Computed values

Within LDA, the ordered In₀.₄Al₀.₆Sb(100) surface (No. 119) (8.9 Å thin film) is found to have an electron affinity of 4.2 eV.
Within PBEsol, the Be₂Zn₃SSe₄(100) surface (No. 119) (3.8 Å thin film) is found to have a surface energy of 0.4 J/m².
Within LDA, the ordered Ga₀.₂₅Al₀.₇₅As₀.₅Sb₀.₅(11-20) surface (No. 156) (6.3 Å thin film) (remark: doubtful: it includes the strain energy of another functional's geometry) is found to have a surface energy of 0.7 J/m².
Sr₂CN₂F₂ (No. 164) was studied in r2SCAN+D4 (remark: doubtful), where its hole mass (harmonic mean over directions) equals 6.347 m_e.